Calculated properties

crystal	system	functional	remark	result
α-cristobalite SiO2(101) with 2.4 OSiMe3 and 2.4 OH per nm²	C atom (in C5H2F6O2; bonded to 3 F and C; one of 2 alike) of reacted hexafluoroacetylacetone (enol) (turned into C6H5F6O2 (with CH3 from the slab, on Si)), coverage 0.61 per nm²	PBEsol ΔSCF on r²SCAN+rVV10 geometries	its lab check passed, but had no case like this; one of several forms of this termination; other products may be lower	C 1s binding energy (referenced to the vacuum level of the adsorbate-free surface, calibrated to one measured line) 297.00 eV
bare Ru(0001) surface	C atom (in C9H15Pt; bonded to 3 H and Pt; one of 3 alike) of the adsorbed product of the step Pt(MeCp)Me3 → C9H15Pt* + H* (Pt(MeCp)Me3 dissociates at a C-H bond of the ring's methyl), coverage 0.99 per nm²	PBEsol ΔSCF on r²SCAN+rVV10 geometries	its lab check passed, but had no case like this; the product may have lower forms; a charge-transfer final state, so the main line may lie higher	C 1s core-level binding energy (CLBE, Fermi-level reference, aligned to one measured peak) 284.46 eV